Calculated properties

With rev-vdW-DF2, we obtain for V(NMe2)4 adsorbed on bare Cu(111) (coverage 1.14 per nm², intact) a shortest interfacial N-Cu bond, adsorbate N to substrate Cu of 2.21 Å.